Calculated properties

Calculations on the aqueous conversion of [Ru(C2O4)(H2O)4]⁺ (octahedral, doublet, ligand bound by 2 carboxyl O) to [Ru(C2HO4)(OH)(H2O)4]⁺ (octahedral, doublet, ligand bound by 1 carboxyl O, protonated at carboxyl O) (balanced by liquid water; ligand, in any protonation state: oxalate) with PBE0-D3(BJ)/SMD//B3LYP-D4 with no outer waters (remark: not checked against measurements) yield a standard Gibbs energy change at 25 °C of 26.9 kJ/mol.